Computed values

formula, symmetry, method, result
Li3Cr2HfS6, C2/m, DFT-r2SCAN, average QTAIM atomic volume of Li 3.6 Å³; average QTAIM atomic volume of Cr 10.3 Å³; average QTAIM atomic volume of Hf 11.9 Å³; average QTAIM atomic volume of S 26.4 Å³
Ca6Sn2ON, Fm-3m, DFT-r2SCAN, average QTAIM atomic volume of Ca 14.4 Å³; average QTAIM atomic volume of Sn 52.5 Å³; average QTAIM atomic volume of O 17.0 Å³; average QTAIM atomic volume of N 19.3 Å³
LaFeSb2, Pmma, DFT-r2SCAN, average QTAIM atomic volume of La 23.2 Å³; average QTAIM atomic volume of Fe 15.4 Å³; average QTAIM atomic volume of Sb 31.9 Å³
MnCo4In, F-43m, DFT-r2SCAN, average QTAIM atomic volume of Mn 12.1 Å³; average QTAIM atomic volume of Co 12.5 Å³; average QTAIM atomic volume of In 16.0 Å³